Simulation summary

HSE06 gives SnIn2Ni6Sb [#187] (remark: doubtful: it includes the strain energy of another functional's geometry) a formation energy of -0.18 eV/atom.
PBEsol predicts that Tl2YBiS4 [P2/m] has a formation energy of -0.97 eV/atom.
HSE06 predicts that CaMgIn2Al [I-4m2] (remark: doubtful: it includes the strain energy of another functional's geometry) has a formation energy of -0.27 eV/atom.
r2SCAN gives Rh3IrHf4As4 [#215] a formation energy of -1.08 eV/atom.